Calculated properties

With r²SCAN, we obtain for an O atom (bonded to 1 In, 1 Ga and 1 Zn; 3.03 Å from the defect) at interstitial H (charge -1; as H on metal; nearest metals Zn at 1.8 Å, In at 1.9 Å, In at 2.8 Å, Ga at 2.8 Å and In at 3.1 Å) in a-InGaZnO4 at a low density of 5.24 g/cm³ (remark: not checked against measurements; a learned potential made the glass; usually not the lowest form at this charge; without the cell's charged background, about 0.2 eV higher per unit of positive charge; with the core hole its sign may differ) an initial-state O 1s binding-energy shift (relative to its element's mean in the defect-free film) of -0.07 eV and an initial-state O 1s binding-energy shift (relative to the same atom without the defect) of 0.12 eV.